DFT results

We ran AM05 on As substituting for N in TaMoN (P4/nmm) (25% As) and found that its density of states within about 0.4 eV of the Fermi energy is 0.430 states/eV per atom.